Simulation summary

[r2SCAN+rVV10] Cs2MgCdBr6 (R-3m): average electron effective mass = 0.43 m_0
[r2SCAN+U] CuCoV4O12 (P1): B0 = 69 GPa
[r2SCAN+rVV10] Zr2GaTe (Cmcm): average partial charge on zirconium by Bader partitioning = 1.20 e, average partial charge on gallium by Bader partitioning = -1.24 e, average partial charge on tellurium by Bader partitioning = -1.17 e
[DFT (r2SCAN)] CaY2Au (Cmcm): Fermi-level DOS including spin-orbit effects = 0.79 per eV per atom